1. hexagonal Hf2N2Se (P63/mmc, no. 194): r²SCAN+SOC (remark: The undoped crystal's own electrons and holes change the coefficient by 10 μV/K or more up to 10¹⁸ per cm³ at 900 K, and the second set's often at heavier doping and lower temperature too. Those values hang on the gap, and on giving electrons and holes the same relaxation time. r2SCAN usually makes a gap too narrow. HSE06 gives these bands a gap of 1.42 eV) Seebeck coefficient α at 600 K without doping -125 μV/K, Seebeck coefficient α at 900 K without doping -125 μV/K
2. tetragonal Ir5Sb5Ta4 (I-4, no. 82): HSE06+SOC intrinsic a-axis thermopower at 900 K -326 μV/K, thermopower S (undoped, c direction, 900 K) -296 μV/K